- tetragonal Sn (100)/tetragonal Bi₂O₂Se (101): r²SCAN+rVV10 (remark: this method failed a lab check: work of separation) work of separation 0.567 J/m2
- CaFI on MoSeS: r²SCAN+rVV10 with HSE06 band edges (remark: this method failed a lab check: barrier for holes) band offset VBM(MoSeS) − VBM(CaFI) 0.747 eV